DFT results

formula; space group; system; theory; remark; result
Si dangling bond back-bonded to three Si atoms near the HfO2/Si(001) interface; -; 0.7 Å into the Si from interface 2, the lower (001) face of Si against HfO2, total charge 0, reaction: Si-F + H2O → Si-OH + HF; RPBE; "one path at one site in one model; an end point may not be fully relaxed; more than one step, with one saddle converged; the path dips below its end; not checked against measurements"; back-reaction barrier, Eb,rev 0.55 eV
monoclinic Ga2O3; -; Nb(Ga) center, Ga sublattice position coordinated by 6 O atoms, mean separation 2.00 Å, total spin magnetization 0 μB (charge state +2), 1 μB (charge state +1); DFT-r2SCAN; "the host also self-traps holes; from an extrapolated curve; such barriers missed their lab check, and real ones can be far lower"; ΔEb for h⁺ capture (Marcus), initial charge state +1 0.50 eV
a free-standing (111) film of 10 cation layers cut from polar orthorhombic (Pca21) Hf0.5Zr0.5O2; -; polar axis c, Hf and Zr in alternate planes, with 1 × (OH⁻ added on the positive face and H⁺ added on the negative face) per 45 Å² cell; one-shot HSE06 on r2SCAN+rVV10 orbitals and geometries; not checked against measurements; "specific surface energy (mean of both faces, relative to the crystal and free H2O at 0 K) 0.95 J/m2; formation energy relative to monoclinic P21/c bulk and gas-phase H2O at 0 K 200.9 meV per cation; energy of the parent bulk crystal relative to the bulk monoclinic (P21/c) phase 66.1 meV per cation; adsorption energy ΔE_ads of H2O on the bare slab, normalized per pair of surface charges added (negative if stabilizing) -2.695 eV"
H-terminated Si(100)-(2×1) (one H per dimer atom); -; "etch step (*Si)2(*SiH)SiH + H2O2(g) → (*Si)(*SiH)SiH(OH) + *Si(OH) (H2O2 breaking the Si-Si back bond; biaxially strained by +2%), periodic slab with a lateral area of 1.23 nm²"; RPBE//r2SCAN+rVV10; not checked against measurements; reaction energy ΔEr (product relative to isolated reactants) -3.35 eV
GaAl7N8; Cm; Pd on Al's site, an ordered alloy, on the 2a site with 4 N neighbours at a mean 1.90 Å; DD-RSH-CAM; -; "nearest-neighbour Pd–N distance, charge state -1 2.13 Å; magnitude of the Pd displacement from its lattice site for defect charge -1 0.04 Å; nearest-neighbour Pd–N distance, charge state -2 2.17 Å; magnitude of the Pd displacement from its lattice site for defect charge -2 0.25 Å; nearest-neighbour Pd–N distance, charge state -3 2.20 Å; magnitude of the Pd displacement from its lattice site for defect charge -3 0.40 Å"
attack of water that breaks the Si–Si bond of the SiGe cluster model SiF3-Si(SiH3)2GeH3 in the aqueous phase; -; extra explicit H2O: 3, medium: pure water, path: associative, not the lowest found; PBE0-D3(BJ)/SMD//B3LYP-D4; this method missed its lab check; free energy of activation ΔG_act (25 °C, max. rise from reactants or any prior minimum) 72.5 kJ/mol
In-Ga-Zn oxide (amorphous, 3:2:1 metal atomic ratio); -; "O atom (neighbours Ga at 1.92 Å (which has 5 O), In at 2.09 Å (5 O), In at 2.16 Å (6 O), In at 2.47 Å (5 O); 3.69 Å from the defect) at an O vacancy (charge +2; the missing O was bonded to 2 In and 2 Ga; nearest metals In at 2.2 Å, Ga at 2.2 Å, Ga at 2.3 Å, In at 2.4 Å and In at 3.0 Å), spectrum broadened by 1 eV, photon energies calibrated using the experimental ZnO peak"; r2SCAN with a full core hole; "not checked against measurements; a learned potential made the glass; includes a lasting rearrangement of the glass"; "O K-edge σ_abs at peak 1 of 5 0.64 Mb; O K-edge XAS peak cross-section (peak 2 of 5) 0.99 Mb; O K-edge NEXAFS cross section at the 3rd of 5 maxima 1.05 Mb; O K-edge absorption cross section at the 4th of 5 peaks 0.32 Mb; O K-edge absorption cross section at the 5th of 5 peaks 0.39 Mb"
GaN; -; Mn(Ga)-V(N), most stable configuration of each charge state; DFT-HSE06; not checked against measurements; "lowest principal elastic dipole moment at charge 0 (positive sign: defect expands the lattice) -0.4 eV; middle principal value of the elastic dipole tensor Pij at q = 0 (positive = expands the crystal) -0.3 eV; largest eigenvalue of the defect force-dipole tensor at charge 0 (positive when the defect expands the lattice) 0.1 eV"
Si(OH)3-NHSi(NH2)3 + H2O reaction in aqueous solution (Si–N cleavage, silicon nitride cluster model); -; 3 additional explicit water molecules, pure water, associative mechanism; PBE0-D3(BJ)/SMD//B3LYP-D4; "this method missed its lab check; the change with temperature is unreliable; ωB97M-V's Si-N barriers are far below those from measured etch rates"; "per-bond log10 TST rate (rate in s⁻¹) in water alone at T = 80 °C 1.0; per-bond log10 TST rate (rate in s⁻¹) in water alone at T = 160 °C 1.6"
reaction Ti(N(CH3)2)3Cp(NH)* → Ti(N(CH3)2)3(Cp)* + NH* on N/Ti-terminated TiN(100); -; -; rev-vdW-DF2; a much lower path may exist; "r(Ti···N) of the scissile bond in the transition structure 3.15 Å; abs(ν_imag) at the TS, rigid slab 44 1/cm; net Bader charge of the adsorbate at the transition state -1.09 e; zero-point energy correction to the forward activation energy -0.14 eV"
hydroxylated monoclinic ZrO2(-111) with 2.3 terminal OH, 2.3 bridging OH and 2.3 H2O per nm²; -; etch step HCl(g) → Cl (on 1 Zr) + H (on 1 O) (HCl splitting its H-Cl bond, starting over Zr and O), periodic slab with a lateral area of 1.33 nm²; r2SCAN+rVV10; -; "highest occupied level of the slab relative to the vacuum level before reaction -6.65 eV; lowest unoccupied orbital energy of the initial slab on the absolute vacuum scale -2.17 eV; change in outward dipole moment per cell from the initial surface to the adsorbed products -0.24 e Å"
the Σ3 (112)[1-10] symmetric tilt grain boundary in bcc W; -; pulled along its normal at 0 K with the lateral lattice held, 20-site bicrystal 2.7 Å across at its narrowest with boundaries 13 Å apart, 450 eV cutoff; RPBE; "not checked against measurements; usually a few % past an instability"; maximum normal stress in a first-principles tensile test 43.8 GPa